{"formula": "an O vacancy with 2 N in place of 2 O beside it near the interface of orthorhombic Hf0.5Zr0.5O2(100) on amorphous Al2O3", "case": "0.0 Å into the amorphous Al2O3 from interface 1", "xc": "r²SCAN", "remark": "one site in one model; a metastable level in HSE06; the defect moves or rebonds away from this site; includes a wider rearrangement of the stack; the same calculation in HSE06 missed its lab check", "trap level E_t(+1/0) referenced to E_V of orthorhombic Hf0.5Zr0.5O2 [eV]": 1.97}
{"formula": "(V_O + H) near the interface of amorphous SiO2 with overlying orthorhombic Hf0.5Zr0.5O2(100)", "case": "orthorhombic Hf0.5Zr0.5O2 side, distance to interface 1 = 3.0 Å", "xc": "HSE06", "remark": "one site in one model; this method missed its lab check", "trap level E_t(+1/0) referenced to E_V of orthorhombic Hf0.5Zr0.5O2 [eV]": 4.95}